Simulation summary

formula, space group, system, functional, result
Ba2SrY, Pmmm, -, LDA, lowest optical phonon at the zone centre (negative if imaginary) 27.85 cm⁻¹
CsAcSeTe, R3m, -1.6% uniaxial strain along [0001], r2SCAN, lowest optical phonon at the zone centre (negative if imaginary) 50.00 cm⁻¹
Y2HfP3, P-3m1, -, HSE06, lowest optical phonon at the zone centre (negative if imaginary) 98.81 cm⁻¹
In5GaP6, P31m, -, r2SCAN, lowest optical phonon at the zone centre (negative if imaginary) 57.06 cm⁻¹; mean lattice thermal conductivity at 300 K 40.60 W/(m K); lattice thermal conductivity across the c axis at 300 K 40.92 W/(m K); lattice thermal conductivity along the c axis at 300 K 39.96 W/(m K); mean lattice thermal conductivity at 300 K with a single isotope of each element 41.00 W/(m K)
Ga2AlP2Sb, I-4m2, -, PET-OMAD-S (machine-learned potential), lowest optical phonon at the zone centre (negative if imaginary) 66.24 cm⁻¹
VMoIrCu, Pmmm, -, HSE06, lowest optical phonon at the zone centre (negative if imaginary) 121.5 cm⁻¹
1T-SiTe2, -, under uniaxial strain of +1% in the [11-20] direction, rVV10, lowest optical phonon at the zone centre (negative if imaginary) 76.15 cm⁻¹
LiTiRhPb, F-43m, at 10 GPa, PBEsol, lowest optical phonon at the zone centre (negative if imaginary) 186.6 cm⁻¹; mean electronic relative permittivity 21.55; long-wavelength refractive index (mean over directions) 4.642; birefringence (extraordinary less ordinary index) 0.000
Ga2AlAsSb2, P3m1, under uniaxial strain of +2.25% in the [0001] direction, r2SCAN, lowest optical phonon at the zone centre (negative if imaginary) 48.72 cm⁻¹
VClBr3, Pmn21, 3 GPa, r²SCAN+D3(BJ), lowest optical phonon at the zone centre (negative if imaginary) -253.6 cm⁻¹
NbAuLi, Cmme, 6 GPa, PET-OMat-S (machine-learned potential), lowest optical phonon at the zone centre (negative if imaginary) 38.41 cm⁻¹
V2PdSi2, Immm, using the Ti2PdSi2 cell parameters, PET-OMAD-S (machine-learned potential), lowest optical phonon at the zone centre (negative if imaginary) 112.5 cm⁻¹
Na2Li2SrP2, R-3m, -, r²SCAN+D3(BJ)-ATM, lowest optical phonon at the zone centre (negative if imaginary) 108.0 cm⁻¹; mean electronic relative permittivity 6.369; long-wavelength refractive index (mean over directions) 2.524
ScAgCuIn, F-43m, -, SevenNet-l3i5 (machine-learned potential), lowest optical phonon at the zone centre (negative if imaginary) 102.3 cm⁻¹
Zn3Se2Te, Imm2, -, r2SCAN, lowest optical phonon at the zone centre (negative if imaginary) 61.14 cm⁻¹; mean electronic relative permittivity 6.944; long-wavelength refractive index (mean over directions) 2.635
CuF3, C2/m, "-2.4% biaxial strain in the (001) plane, other dimensions held", r²SCAN+D3(BJ), lowest optical phonon at the zone centre (negative if imaginary) 169.0 cm⁻¹
Ti2TaBi, P4/mmm, -, r2SCAN, lowest optical phonon at the zone centre (negative if imaginary) 102.1 cm⁻¹
AgAuZnGeTe4, I-4, -, PET-MAD-S 1.6 (machine-learned potential), lowest optical phonon at the zone centre (negative if imaginary) 21.35 cm⁻¹
Ga3AlN4, R3m, under uniaxial strain of +0.8% in the [11-20] direction, r2SCAN, lowest optical phonon at the zone centre (negative if imaginary) 107.1 cm⁻¹
BNbO4, F-43m, -, SOGGA11, lowest optical phonon at the zone centre (negative if imaginary) 54.61 cm⁻¹; mean electronic relative permittivity 2.722; long-wavelength refractive index (mean over directions) 1.650; birefringence (extraordinary less ordinary index) 0.000
MgLaNi2P2, P-3m1, -, SevenNet-l3i5 (machine-learned potential), lowest optical phonon at the zone centre (negative if imaginary) 99.46 cm⁻¹
Sr2HfPtO6, C2/m, "biaxially strained by +3% in the (001) plane, cell otherwise fixed", r2SCAN, lowest optical phonon at the zone centre (negative if imaginary) 34.60 cm⁻¹; mean electronic relative permittivity 5.229; long-wavelength refractive index (mean over directions) 2.287
Cd3Zn2Se2Te3, Imm2, -1% biaxial strain in the (010) plane, Stillinger-Weber (force field), lowest optical phonon at the zone centre (negative if imaginary) 41.03 cm⁻¹
AlB3P2As2, P3m1, (0001) in-plane biaxial strain of +2%, HSE06, lowest optical phonon at the zone centre (negative if imaginary) 74.77 cm⁻¹